Relaxed structures from a DFT study of interstitial In near the interface of amorphous Al2O3 on amorphous InGa3Zn2O8

They can include metastable forms and reference structures, such as a clean host or a free molecule. Learned potentials proposed many of the starting structures, and made any amorphous part.

A periodic cell (Al52Ga30In11O158Zn20, charge +1), relaxed in r2SCAN:
271
Lattice="11 0 0 0 11 0 0 0 25.3497" pbc="T T T"
Ga 8.319 3.758 0.094
O 7.851 9.407 0.16
O 0.289 9.825 0.266
In 2.498 3.857 0.407
O 5.453 7.103 0.581
Zn 3.593 0.603 0.728
Zn 7.627 0.399 0.756
Ga 5.595 5.221 0.937
Ga 9.555 9.079 0.89
Ga 3.479 7.313 1.114
O 5.797 3.225 1.156
In 10.941 6.134 1.24
O 9.111 2.625 1.348
O 8.845 5.298 1.325
O 1.513 7.651 1.279
O 3.667 5.335 1.384
O 0.422 0.886 1.737
O 3 2.266 1.7
Zn 0.048 2.776 1.659
O 3.323 9.973 1.762
Zn 1.435 9.644 1.899
O 8.992 10.52 2.074
O 6.379 0.566 2.28
O 0.794 4.443 2.293
O 9.816 7.757 2.343
O 6.966 8.178 2.644
Ga 6.083 2.308 2.681
Zn 8.192 6.594 2.695
Zn 8.866 3.818 2.792
O 5.951 5.459 2.809
O 3.989 7.67 2.957
Ga 10.287 0.308 3.128
Zn 4.165 4.725 3.277
Ga 2.804 2.051 3.493
Ga 3.87 9.774 3.493
In 7.208 10.041 3.453
Ga 5.769 7.174 3.621
O 0.361 9.754 3.605
O 7.45 2.887 3.83
O 4.631 2.771 3.853
Ga 10.595 8.052 4.022
O 2.902 0.364 4.127
O 0.819 6.664 4.077
O 10.176 1.804 4.228
O 9.735 4.697 4.196
Ga 0.608 4.75 4.153
Zn 2.665 7.063 4.363
O 5.392 9.774 4.496
O 1.73 3.084 4.565
O 7.625 6.51 4.622
O 8.71 10.811 4.726
O 3.363 5.306 4.934
Ga 8.356 1.66 4.952
O 2.881 8.878 5.067
Zn 1.59 10.379 5.058
O 5.327 7.365 5.485
Ga 5.433 2.699 5.554
In 8.169 4.677 5.588
O 6.584 1.272 5.707
O 9.847 8.127 5.699
Zn 10.858 2.727 5.879
O 6.165 4.275 6.069
O 0.559 4.675 6.109
Ga 4.425 8.871 6.126
Zn 4.861 5.686 6.226
O 8.862 2.781 6.411
In 2.481 3.961 6.511
In 7.531 7.43 6.525
In 9.407 10.053 6.63
O 0.577 10.342 6.645
O 4.016 2.49 6.74
Zn 10.749 6.35 6.732
O 7.372 9.561 6.867
Ga 6.274 10.99 6.998
O 4.519 10.475 7.067
O 8.951 5.847 7.214
O 1.043 2.38 7.481
O 1.344 7.114 7.488
Zn 1.643 0.566 7.799
O 3.837 5.154 7.812
Ga 0.827 8.792 7.812
O 4.101 8.147 7.969
O 9.104 0.523 8.117
Ga 4.503 1.928 8.426
In 8.056 2.386 8.418
O 10.082 8.933 8.449
O 6.223 1.225 8.464
Zn 2.892 6.742 8.726
O 1.961 9.75 8.832
O 7.057 4.239 8.886
Ga 3.893 9.866 8.865
O 3.274 0.762 9.016
Ga 5.305 4.741 9.043
In 6.147 7.815 8.985
Zn 8.751 5.327 9.139
Ga 0.355 2.799 9.192
O 9.64 3.404 9.45
O 5.569 9.726 9.735
O 4.524 3.208 9.751
O 1.655 3.979 9.803
Ga 9.611 0.067 9.85
O 0.238 1.029 9.909
Ga 9.57 7.981 9.943
O 4.948 6.282 9.995
O 10.337 6.325 10.026
O 7.913 7.177 10.019
Zn 1.886 0.141 10.417
Zn 6.37 0.303 10.532
O 8.189 1.141 10.54
O 2.285 6.935 10.679
Ga 3.059 3.33 10.866
O 9.768 9.555 11
In 0.779 5.437 11.171
O 3.039 9.822 11.21
O 2.473 1.751 11.577
In 9.181 2.669 11.675
Zn 7.769 6.33 11.816
Ga 4.337 6.424 11.774
Ga 2.211 8.368 11.923
O 5.339 1.058 12.013
O 0.004 3.601 12.033
O 3.524 4.692 12.04
O 8.2 4.503 12.131
O 6.012 7.019 12.361
Zn 3.716 0.171 12.492
O 10.276 1.082 12.809
Ga 1.062 1.506 12.808
Ga 9.831 9.158 12.864
O 3.471 7.547 13.024
O 8.473 7.894 12.958
O 0.615 8.362 12.952
O 0.684 5.689 13.271
Ga 6.189 1.886 13.384
Ga 6.706 8.306 13.534
O 1.987 10.997 13.455
O 8.033 2.145 13.607
O 5.992 3.703 13.636
Al 0.17 4.099 13.828
Al 7.831 4.111 13.825
Zn 4.12 4.157 13.77
O 6.557 10.1 13.768
O 1.361 2.79 14.021
Al 0.729 7.106 14.263
O 9.725 10.06 14.454
Ga 9.438 0.977 14.584
O 9.545 4.051 14.569
O 7.503 5.642 14.762
Al 3.757 7.544 14.862
O 4.213 5.74 15.004
O 5.517 1.399 15.097
O 5.785 7.651 15.09
O 3.42 9.346 15.105
Al 2.046 10.49 15.13
O 2.101 6.854 15.284
O 10.35 7.318 15.3
Al 6.48 10.887 15.318
O 3.312 3.462 15.5
Al 5.89 5.824 15.614
Al 8.793 6.524 15.704
Al 1.506 2.535 15.803
O 0.847 4.327 15.831
Al 2.546 5.168 15.849
O 8.075 0.411 15.906
O 10.565 1.933 15.869
O 2.331 0.976 16.02
Al 9.986 9.023 15.961
O 0.725 9.673 16.027
O 8.302 8.244 16.081
Al 4.818 2.73 16.157
Al 9.859 3.598 16.364
O 5.86 4.155 16.457
O 5.781 9.834 16.521
Al 6.641 8.247 16.734
Al 4.118 9.394 16.752
O 8.16 2.901 16.944
O 9.045 5.215 16.907
O 4.095 7.673 17.002
O 6.738 6.402 17.165
Al 7.377 4.452 17.349
Al 8.047 1.242 17.477
O 2.652 5.326 17.597
O 4.391 1.972 17.65
O 2.963 10.232 17.657
O 1.63 2.597 17.751
Al 1.212 9.653 17.764
Al 2.765 1.058 17.908
O 10.266 9.149 18.086
O 10.413 3.5 18.18
Al 2.936 6.999 18.15
O 1.481 7.989 18.231
O 6.621 0.639 18.326
Al 1.28 4.362 18.341
O 9.446 0.844 18.487
Al 0.01 1.83 18.532
O 6.939 8.569 18.46
O 0.984 0.242 18.575
O 0.211 5.761 18.575
Al 9.554 5.088 18.941
Al 7.334 6.863 18.928
Al 10.841 7.464 18.952
O 7.601 4.808 19.069
O 9.083 6.895 19.081
Al 5.222 1.581 19.2
Al 9.537 10.268 19.343
Al 6.467 10.088 19.382
O 3.486 0.967 19.664
O 4.823 9.361 19.674
O 3.531 6.828 19.785
O 6.058 2.93 20.11
O 1.972 4.256 20.055
O 6.037 6.46 20.077
O 8.046 10.089 20.237
O 0.56 1.911 20.251
Al 1.074 0.163 20.48
Al 6.226 4.718 20.502
O 5.798 0.482 20.616
O 2.199 9.76 20.594
O 9.881 4.707 20.659
O 0.281 7.514 20.674
Al 4.991 7.841 20.674
Al 3.876 10.5 20.673
Al 3.022 5.507 20.812
O 10.531 10.326 20.77
Al 1.404 3.044 21.236
O 4.442 4.587 21.346
Al 6.636 1.842 21.467
Al 0.125 5.845 21.535
Al 1.828 8.154 21.535
O 6.345 8.56 21.65
O 1.885 6.251 21.93
O 3.668 8.207 21.923
Al 7.698 9.555 21.898
O 8.323 2.324 21.962
O 7.276 4.881 22.004
Al 8.956 4.208 22.112
O 1.093 0.393 22.291
O 2.76 2.447 22.269
O 0.514 4 22.38
O 4.011 10.937 22.481
Al 4.197 3.416 22.648
Al 10.723 10.148 22.589
O 9.839 6.046 22.749
O 9.191 9.042 22.725
O 5.675 2.462 22.835
O 7.178 0.065 22.867
Al 2.574 0.81 23.055
O 0.908 8.798 23.059
O 5.058 6.34 23.321
Al 8.506 1.298 23.427
Al 6.651 5.783 23.407
Al 4.263 7.849 23.523
Al 5.448 10.769 23.545
Al 9.296 7.463 23.559
O 10.022 0.451 23.887
O 9.352 3.764 23.892
Al 0.111 3.931 24.049
O 7.63 7.111 24.097
O 5.402 9.119 24.185
O 4.093 3.524 24.422
O 2.184 0.484 24.714
Al 5.714 2.572 24.738
O 2.939 7.896 24.702
O 7.539 1.928 24.799
O 6.711 4.59 24.777
Al 1.138 8.317 24.798
O 5.145 0.849 24.919
O 0.639 2.554 25.039
O 0.954 5.146 24.996
O 10.316 7.633 25.024
Al 6.611 8.208 25.121
Al 0.463 0.691 25.208

A periodic cell (Al52Ga30In11O158Zn20, charge +2, net moment 1 μB), relaxed in r2SCAN:
271
Lattice="11 0 0 0 11 0 0 0 25.3497" pbc="T T T"
Ga 8.317 3.695 0.092
O 7.854 9.415 0.221
O 0.291 9.822 0.277
In 2.5 3.84 0.415
Zn 3.603 0.604 0.717
O 5.487 7.134 0.661
Zn 7.73 0.455 0.782
Ga 5.605 5.21 0.922
Ga 9.568 9.055 0.88
Ga 3.471 7.278 1.067
O 5.85 3.209 1.178
In 10.96 6.107 1.208
O 1.519 7.614 1.238
O 9.079 2.513 1.354
O 8.891 5.163 1.368
O 3.695 5.321 1.375
Zn 0.009 2.796 1.596
O 0.465 0.919 1.723
O 3.046 2.265 1.718
O 3.341 9.986 1.761
Zn 1.485 9.553 1.862
O 6.365 0.507 2.213
O 0.819 4.418 2.249
O 9.032 10.479 2.171
O 9.81 7.715 2.277
Zn 8.146 6.51 2.569
Ga 6.094 2.236 2.685
Zn 8.82 3.709 2.829
O 5.966 5.466 2.819
O 7.034 8.105 2.751
O 3.895 7.67 2.938
Ga 10.432 0.243 3.078
Zn 4.201 4.655 3.272
In 7.212 10.028 3.397
Ga 2.828 2.018 3.505
Ga 5.63 7.209 3.463
Ga 3.832 9.789 3.504
O 0.439 9.656 3.582
O 4.67 2.708 3.879
O 7.486 2.659 3.881
O 0.785 6.6 4.003
Ga 10.577 7.992 3.95
Ga 0.661 4.692 4.126
O 2.87 0.331 4.157
O 9.918 4.058 4.32
Zn 2.608 7.045 4.418
O 5.39 9.716 4.437
O 10.199 1.292 4.541
O 8.162 6.235 4.484
O 1.756 3.072 4.558
O 3.419 5.325 4.909
Ga 8.345 1.459 5.101
O 2.965 8.82 5.142
Zn 1.596 10.289 5.098
O 8.347 10.553 5.066
O 5.638 7.319 5.429
Ga 5.488 2.639 5.59
In 8.297 4.521 5.654
O 9.903 8.151 5.663
Zn 10.873 2.71 5.786
O 6.607 1.227 5.953
O 6.245 4.245 5.998
O 0.626 4.74 6.099
Zn 4.953 5.66 6.149
In 7.834 7.486 6.077
Ga 4.617 8.851 6.073
O 8.892 2.661 6.512
In 2.507 3.988 6.522
O 4.026 2.509 6.726
In 9.467 9.99 6.746
O 0.635 10.296 6.723
Zn 10.792 6.312 6.829
O 4.641 10.454 7.053
O 8.902 5.933 7.205
Ga 6.442 10.874 7.232
O 7.237 9.132 7.343
O 1.03 2.444 7.445
O 1.442 7.063 7.493
Zn 1.568 0.625 7.791
O 3.917 5.173 7.75
O 4.339 8.096 7.922
Ga 0.934 8.737 7.853
O 8.833 0.348 8.193
Ga 4.467 1.917 8.403
O 10.168 8.81 8.41
In 8.003 2.38 8.471
O 6.176 1.214 8.606
Zn 3.014 6.752 8.714
Ga 3.911 9.893 8.764
O 3.194 0.751 8.915
O 7.047 4.264 8.86
O 2.073 9.582 8.933
Ga 5.294 4.732 9.037
Zn 8.742 5.326 9.137
Ga 0.344 2.837 9.157
In 6.13 7.994 9.173
O 9.625 3.417 9.436
O 0.22 0.983 9.737
O 4.482 3.207 9.726
O 1.639 4.013 9.785
O 5.473 9.84 9.822
Ga 9.544 0.12 9.925
O 4.953 6.302 9.95
O 7.881 7.191 9.886
Ga 9.563 7.991 9.929
O 10.292 6.329 10.081
Zn 1.877 0.115 10.39
Zn 6.287 0.445 10.6
O 8.16 1.232 10.577
O 2.359 6.951 10.703
Ga 3.029 3.335 10.86
O 9.722 9.565 10.977
In 0.801 5.469 11.177
O 3.006 9.879 11.312
O 2.396 1.754 11.519
In 9.163 2.752 11.693
Ga 4.25 6.468 11.73
Zn 7.704 6.384 11.788
O 10.994 3.649 12.031
O 3.51 4.703 12.019
Ga 2.197 8.407 11.956
O 5.258 1.169 12.064
O 8.159 4.574 12.115
O 5.95 7.154 12.235
Zn 3.673 0.219 12.556
O 10.241 1.113 12.759
Ga 1.027 1.537 12.801
O 8.41 7.94 12.898
O 0.576 8.376 12.937
Ga 9.8 9.168 12.856
O 3.432 7.553 13.053
O 0.71 5.719 13.272
Ga 6.164 1.963 13.418
O 1.932 0.05 13.486
Ga 6.644 8.366 13.497
O 8.014 2.205 13.603
O 5.976 3.779 13.649
O 6.518 10.159 13.747
Al 0.17 4.14 13.837
Zn 4.092 4.203 13.766
Al 7.815 4.176 13.82
O 1.359 2.823 14.003
Al 0.714 7.136 14.266
O 9.703 10.093 14.428
O 9.53 4.104 14.548
Ga 9.413 1.011 14.561
O 7.483 5.7 14.747
Al 3.729 7.576 14.878
O 4.187 5.773 15.012
O 5.502 1.449 15.115
O 5.76 7.686 15.058
O 3.39 9.385 15.102
Al 2.015 10.527 15.146
O 2.071 6.892 15.31
O 10.318 7.356 15.276
Al 6.457 10.928 15.309
O 3.291 3.495 15.497
Al 5.87 5.857 15.605
Al 8.766 6.566 15.707
O 10.545 1.968 15.83
Al 1.493 2.565 15.791
O 0.825 4.355 15.81
Al 2.524 5.2 15.847
O 8.059 0.44 15.888
Al 9.961 9.063 15.945
O 2.317 1.01 16.03
O 0.692 9.709 16.031
O 8.282 8.291 16.069
Al 4.793 2.774 16.169
Al 9.843 3.629 16.347
O 5.842 4.194 16.457
O 5.759 9.87 16.505
Al 6.62 8.285 16.717
Al 4.095 9.433 16.746
O 8.145 2.931 16.923
O 9.028 5.245 16.895
O 4.08 7.708 16.987
O 6.728 6.444 17.145
Al 7.363 4.477 17.34
Al 8.035 1.273 17.461
O 2.634 5.351 17.593
O 4.366 2.012 17.659
O 1.606 2.627 17.747
O 2.942 10.26 17.661
Al 1.187 9.679 17.767
Al 2.743 1.089 17.909
Al 2.92 7.026 18.135
O 10.252 9.175 18.091
O 10.391 3.525 18.166
O 1.465 8.014 18.226
O 6.605 0.676 18.312
Al 1.27 4.386 18.344
O 6.92 8.604 18.444
O 9.428 0.871 18.48
Al 10.991 1.861 18.536
O 0.966 0.27 18.576
O 0.2 5.781 18.581
Al 9.537 5.111 18.929
Al 7.321 6.898 18.909
Al 10.824 7.489 18.945
O 7.586 4.835 19.057
O 9.069 6.92 19.066
Al 5.205 1.616 19.197
Al 9.521 10.295 19.339
Al 6.458 10.129 19.36
O 3.469 0.996 19.668
O 4.822 9.394 19.674
O 3.524 6.852 19.767
O 1.98 4.271 20.049
O 6.039 2.97 20.105
O 6.032 6.49 20.065
O 8.029 10.099 20.231
O 0.551 1.935 20.252
Al 1.064 0.186 20.475
Al 6.225 4.753 20.496
O 5.796 0.52 20.608
O 9.864 4.725 20.645
O 2.189 9.778 20.59
O 0.26 7.539 20.668
Al 4.983 7.866 20.652
Al 3.862 10.526 20.662
Al 3.019 5.532 20.801
O 10.515 10.356 20.768
Al 1.412 3.06 21.229
O 4.441 4.634 21.368
Al 6.627 1.885 21.451
Al 0.112 5.86 21.508
Al 1.819 8.166 21.514
O 6.326 8.558 21.673
O 1.868 6.268 21.911
O 3.663 8.2 21.908
Al 7.684 9.556 21.886
O 8.317 2.337 21.954
O 7.272 4.902 22.006
Al 8.958 4.229 22.11
O 1.089 0.411 22.291
O 2.763 2.47 22.28
O 0.5 4.011 22.358
O 4.01 10.941 22.471
Al 10.717 10.157 22.575
Al 4.198 3.447 22.658
O 9.829 6.045 22.736
O 9.183 9.048 22.716
O 5.676 2.488 22.832
O 7.178 0.058 22.869
Al 2.579 0.822 23.046
O 0.904 8.812 23.045
Al 8.499 1.287 23.399
Al 6.659 5.792 23.419
O 5.064 6.351 23.413
Al 9.296 7.468 23.537
Al 4.271 7.871 23.502
Al 5.449 10.778 23.533
O 10.015 0.447 23.89
O 9.357 3.773 23.899
Al 0.118 3.935 24.026
O 7.64 7.123 24.113
O 5.401 9.133 24.192
O 4.107 3.536 24.439
O 2.19 0.484 24.707
Al 5.711 2.567 24.734
O 2.945 7.91 24.681
O 7.538 1.928 24.775
O 6.729 4.599 24.793
Al 1.136 8.307 24.764
O 5.13 0.862 24.896
O 0.635 2.552 25.02
O 0.978 5.14 24.97
O 10.326 7.623 24.997
Al 6.613 8.226 25.114
Al 0.474 0.686 25.185

A periodic cell (Al52Ga30In11O158Zn20, charge +3), relaxed in r2SCAN:
271
Lattice="11 0 0 0 11 0 0 0 25.3497" pbc="T T T"
Ga 8.347 3.787 0.241
O 7.793 9.333 0.189
O 0.271 9.948 0.256
In 2.487 3.894 0.457
Zn 7.271 0.23 0.583
Zn 3.615 0.684 0.668
Ga 9.558 9.199 0.817
Ga 5.551 5.173 0.996
O 3.715 5.535 1.086
O 6.22 7.121 1.11
Ga 3.16 7.308 1.089
O 5.757 3.183 1.233
O 8.906 5.408 1.245
In 10.915 6.164 1.236
O 1.373 7.751 1.29
O 2.977 2.289 1.685
O 3.251 10.098 1.716
O 0.319 0.966 1.797
O 8.859 2.945 1.815
Zn 10.797 2.861 1.838
Zn 1.373 9.891 1.912
Zn 8.018 6.911 1.973
O 8.921 10.537 2.116
O 6.224 0.38 2.22
O 9.761 7.849 2.213
O 0.758 4.475 2.376
Ga 6.077 2.13 2.665
O 3.92 7.778 2.764
O 5.913 5.361 2.89
Ga 10.204 0.341 3.18
Zn 8.284 4.208 3.204
Ga 5.616 7.189 3.222
Ga 2.787 1.98 3.45
Ga 3.831 9.876 3.426
O 7.311 7.944 3.533
In 7.251 10.051 3.459
O 0.305 9.782 3.619
O 4.618 2.436 3.893
Ga 10.555 8.062 3.872
O 7.261 2.609 4
Zn 4.704 4.454 4.022
O 0.797 6.715 3.987
O 2.778 0.306 4.115
Ga 1.231 4.799 4.135
O 10.063 1.808 4.311
Zn 2.653 7.169 4.284
O 5.379 9.79 4.377
O 1.803 2.97 4.61
O 3.08 5.297 4.728
O 8.257 5.406 4.693
O 8.669 10.719 4.87
O 2.962 8.883 5.041
Ga 8.303 1.572 5.137
Zn 1.552 10.288 5.115
O 5.376 7.246 5.19
O 9.68 8.002 5.5
Ga 5.351 2.255 5.625
In 7.646 7.23 5.657
Zn 10.778 2.762 5.847
O 5.684 4.089 5.797
O 0.472 4.621 5.879
Ga 4.615 8.866 5.966
O 6.668 1.065 6.095
Zn 4.666 5.869 6.333
In 7.646 4.488 6.512
O 8.835 2.692 6.591
In 2.408 3.783 6.605
Zn 10.681 6.234 6.625
In 9.297 9.768 6.678
O 0.481 10.229 6.665
O 3.91 2.265 6.788
O 7.211 9.001 6.993
O 4.646 10.405 7.018
O 8.948 5.952 7.336
O 1.298 7.008 7.372
Ga 6.438 10.714 7.447
O 0.955 2.356 7.472
O 6.247 6.122 7.504
Zn 1.522 0.494 7.826
O 3.613 5.078 7.753
O 4.172 8.038 7.822
Ga 0.843 8.675 7.8
O 8.686 0.119 8.19
O 10.107 8.793 8.44
Ga 4.471 1.865 8.49
In 8.058 2.145 8.596
O 6.156 1.145 8.71
O 7.094 4.015 8.657
Zn 2.839 6.7 8.696
Ga 3.891 9.782 8.697
Ga 5.349 4.812 8.822
O 2.002 9.601 8.8
In 6.152 7.74 8.867
O 3.225 0.659 8.967
Ga 0.348 2.732 9.232
Zn 8.797 5.243 9.191
O 9.629 3.299 9.505
O 5.66 9.707 9.499
O 0.216 0.855 9.706
O 4.532 3.282 9.652
O 1.634 3.933 9.783
O 4.921 6.241 9.948
O 7.846 7.145 9.924
Ga 9.534 7.883 9.928
Ga 9.572 10.919 9.884
O 10.225 6.226 10.198
Zn 1.92 0.065 10.402
Zn 6.316 0.24 10.595
O 8.229 1.06 10.596
O 2.168 6.926 10.585
Ga 3.095 3.329 10.815
O 9.772 9.44 10.996
In 0.8 5.385 11.197
O 3.075 9.769 11.214
O 2.448 1.734 11.481
In 9.203 2.626 11.736
Zn 7.818 6.308 11.789
Ga 4.436 6.351 11.757
Ga 2.228 8.298 11.875
O 5.322 1.027 12.035
O 3.531 4.667 12.022
O 0.043 3.543 12.054
O 8.197 4.466 12.107
O 6.069 6.987 12.344
Zn 3.71 0.12 12.511
O 10.309 1.038 12.795
Ga 1.087 1.528 12.783
O 8.507 7.843 12.945
Ga 9.873 9.098 12.877
O 3.501 7.471 12.958
O 0.657 8.339 12.954
O 0.695 5.666 13.277
O 1.995 0.009 13.438
Ga 6.196 1.875 13.39
Ga 6.75 8.274 13.535
O 8.045 2.121 13.606
O 5.997 3.69 13.625
O 6.594 10.073 13.749
Zn 4.112 4.13 13.766
Al 7.838 4.104 13.82
Al 0.206 4.083 13.869
O 1.416 2.778 14.018
Al 0.75 7.086 14.266
O 9.741 10.029 14.448
Ga 9.471 0.944 14.586
O 9.556 4.035 14.562
O 7.518 5.629 14.763
Al 3.779 7.518 14.804
O 4.234 5.721 14.989
O 5.54 1.382 15.098
O 5.796 7.636 15.071
O 3.431 9.323 15.062
Al 2.056 10.48 15.106
O 2.133 6.845 15.271
O 10.372 7.304 15.305
Al 6.511 10.869 15.298
O 3.336 3.451 15.511
Al 5.904 5.81 15.615
Al 8.812 6.51 15.7
Al 1.547 2.526 15.802
O 0.867 4.32 15.801
O 8.1 0.396 15.904
O 10.589 1.923 15.86
Al 2.571 5.162 15.852
O 2.357 0.956 16.015
Al 10.003 9.008 15.969
O 0.747 9.662 16.017
O 8.311 8.228 16.07
Al 4.845 2.719 16.158
Al 9.873 3.585 16.363
O 5.882 4.146 16.458
O 5.799 9.831 16.505
Al 6.645 8.238 16.724
Al 4.132 9.38 16.706
O 9.066 5.209 16.916
O 8.18 2.899 16.952
O 4.136 7.669 17.009
O 6.749 6.398 17.171
Al 7.392 4.449 17.358
Al 8.072 1.238 17.47
O 2.671 5.323 17.601
O 4.414 1.974 17.657
O 1.66 2.594 17.744
Al 1.248 9.646 17.746
O 3.008 10.216 17.655
Al 2.794 1.046 17.897
O 10.286 9.142 18.073
O 10.44 3.497 18.175
Al 2.976 6.996 18.155
O 1.513 7.984 18.233
O 6.641 0.668 18.342
Al 1.326 4.35 18.374
O 6.955 8.583 18.448
O 9.467 0.829 18.482
Al 0.034 1.822 18.516
O 1.025 0.232 18.563
O 0.253 5.747 18.628
Al 9.58 5.082 18.933
Al 7.364 6.88 18.915
Al 10.868 7.467 18.938
O 7.609 4.816 19.084
O 9.112 6.893 19.062
Al 5.233 1.619 19.215
Al 9.549 10.254 19.34
Al 6.495 10.116 19.35
O 3.505 0.979 19.669
O 4.883 9.384 19.746
O 3.58 6.822 19.793
O 2.031 4.25 20.096
O 6.107 6.514 20.131
O 0.595 1.916 20.226
O 6.009 2.999 20.161
O 8.048 10.064 20.248
Al 1.114 0.166 20.455
Al 6.288 4.771 20.535
O 5.824 0.536 20.647
O 2.257 9.762 20.632
O 9.886 4.718 20.662
O 0.285 7.55 20.667
Al 5.025 7.863 20.707
O 10.56 10.341 20.75
Al 3.916 10.547 20.686
Al 3.049 5.532 20.853
Al 1.4 3.037 21.257
Al 6.65 1.906 21.488
Al 0.132 5.867 21.474
Al 1.828 8.164 21.54
O 4.497 4.751 21.556
O 6.313 8.584 21.819
O 1.861 6.25 21.93
Al 7.699 9.582 21.921
O 8.333 2.376 22.002
O 3.691 8.09 21.974
O 7.294 4.913 22.064
Al 9.009 4.242 22.162
O 1.109 0.434 22.264
O 2.796 2.468 22.258
O 0.461 3.92 22.422
O 4.016 10.937 22.518
Al 10.734 10.213 22.567
Al 4.212 3.421 22.695
O 9.215 9.087 22.714
O 9.919 6.034 22.751
O 7.209 0.09 22.92
O 5.705 2.482 22.881
Al 2.573 0.847 23.045
O 0.915 8.859 23.042
Al 8.524 1.36 23.471
Al 6.714 5.763 23.505
Al 9.39 7.49 23.495
Al 5.478 10.805 23.542
Al 4.247 7.994 23.601
O 10.044 0.514 23.879
O 9.317 3.831 23.988
O 5.298 6.659 23.971
Al 0.083 4.002 24.099
O 7.778 7.067 24.051
O 5.37 9.212 24.324
O 4.095 3.508 24.463
O 2.15 0.642 24.713
O 2.886 8.026 24.729
Al 5.765 2.635 24.779
Al 1.073 8.431 24.788
O 7.614 1.949 24.905
O 6.689 4.54 24.853
O 5.25 0.87 24.954
O 0.984 5.205 25.026
O 10.343 7.725 24.975
Al 6.604 8.077 24.959
Al 0.426 0.824 25.229
O 0.495 2.66 25.193
